## Ba₃ZnTiN₄ (space group P4/nmm)
r²SCAN results
enthalpy of formation: -1.01 eV atom⁻¹

## ZnNa$_{2}$Ge (space group Cmcm, #63)
r²SCAN results
enthalpy of formation: -0.21 eV atom⁻¹

## Mn$_{2}$GeSe$_{4}$ (space group I-42m, #121)
r²SCAN results
density: 4.48 g/cm3
energy relative to competing phases: 11 meV/atom
cohesive energy: 3.58 eV atom⁻¹
observed: Mn2GeSe4 (orthorhombic): density 5.062 g/cm³ (X-ray density from lattice parameters)

## P$_{2}$NH$_{3}$S$_{2}$ (space group P1, #1)
PBE+D3 results
net magnetization: 0.00 μ_B/atom